We ran r2SCAN meta-GGA on TaNbMo in #42 and found that its interband ε_2 at 3 eV is 18 and its interband ε_2 at 5 eV is 19. We ran r2SCAN meta-GGA on LaYAg2As4 in P4mm and found that its interband ε_2 at 3 eV is 12 and its interband ε_2 at 5 eV is 8.5. We ran r2SCAN meta-GGA on TbPtAl in #62 and found that its interband ε_2 at 3 eV is 11 and its interband ε_2 at 5 eV is 7.2. When BaPd8P4 in #87 is calculated with r2SCAN meta-GGA, the interband ε_2 at 3 eV is 7.0 and the interband ε_2 at 5 eV is 5.5. When Sc3RhC4 in #71 is calculated with r2SCAN meta-GGA, the interband ε_2 at 0.5 eV is 6.6, the interband ε_2 at 0.75 eV is 6.9, the interband ε_2 at 1 eV is 12, the interband ε_2 at 1.25 eV is 14, the interband ε_2 at 1.5 eV is 14 and the interband ε_2 at 2 eV is 18. We ran r2SCAN meta-GGA on LaRh2GaSb in #129 and found that its interband ε_2 at 0.5 eV is 69, its interband ε_2 at 0.75 eV is 32, its interband ε_2 at 1 eV is 21, its interband ε_2 at 1.25 eV is 21, its interband ε_2 at 1.5 eV is 15 and its interband ε_2 at 2 eV is 15. We ran r2SCAN meta-GGA on Ca2Ag6In in #164 and found that its interband ε_2 at 3 eV is 2.7 and its interband ε_2 at 5 eV is 3.9. We ran r2SCAN meta-GGA on MgGaAlGe in #160 and found that its interband ε_2 at 0.5 eV is 0.27, its interband ε_2 at 0.75 eV is 0.21, its interband ε_2 at 1 eV is 2.5, its interband ε_2 at 1.25 eV is 6.0, its interband ε_2 at 1.5 eV is 24 and its interband ε_2 at 2 eV is 19.